First-principles data

Q: What does GGA-PBE give for MoReS3Se [P3m1]?
A: The net magnetization is 0.05 μB per atom.

Q: What does PW91 give for V6NiSi [Pm-3]?
A: The net magnetization is 0.00 μB per atom.

Task: estimate the GGA-PBE result for Mn₂Co₂N [Cmmm] (+1.5% [100] uniaxial strain).
Answer: DOS within ~0.2 eV of EF 0.743 states/eV per atom, maximum site-projected spin moment 2.520 Bohr magnetons, strain energy 1.235 meV per atom and stress along the uniaxial loading direction (positive for tension) 2.365 GPa

Q: What does HSE06@PBE give for HfGeO₄ [Cmmm] ((001)-plane biaxial strain: +3%, cell clamped out of plane)?
A: The computed band gap Eg is 3.28 eV.